Simulation summary

Task: estimate the r²SCAN result for an ordered alloy with Te on 1 of 16 Si sites in Si (Fd-3m) (neutral Si15Te cell of symmetry R3m, in shear on (111) along [11-2], other stresses relaxed) (remark: the structure may change to another form before the highest stress; the cell distorts with no load, and only one orientation of that was followed; a metastable form, as the cell has a lower one with no load).
Answer: length of the most stretched Si–Si bond at 31.5% shear strain 2.448 Å, length of the most stretched Si–Si bond at 35% shear strain 2.457 Å, length of the most stretched Si–Si bond at 38.5% shear strain 2.467 Å, length of the most stretched Si–Si bond at 42% shear strain 2.477 Å and length of the most stretched Si–Si bond at 45.5% shear strain 2.489 Å